Formula, System, Method, Remark, Gallium-71 quadrupolar coupling C_Q [MHz], η (EFG)
a-InGaZnO₄ at a low density of 5.53 g/cm³, "Ga atom (bonded to 4 O; 3.91 Å from the defect) at interstitial H (charge +1; as a hydroxyl; nearest metals In at 2.6 Å, In at 2.6 Å, Ga at 2.8 Å, Zn at 3.1 Å and In at 3.1 Å)", r2SCAN, such values missed their lab check; a learned potential made the glass; includes a lasting rearrangement of the glass, -14.3, 0.60